Computed values

| Crystal | Space group | System | Method | Remark | Spin polarisation near the Fermi level [%] |
|---|---|---|---|---|---|
| Fe2Ni | I4/mmm | started as I4/mmm | PBE | doubtful | -52.32 |
| Co1 Mo1 Si1 | F-43m | constrained to the HfCoSi lattice | MS2 | doubtful | 88.20 |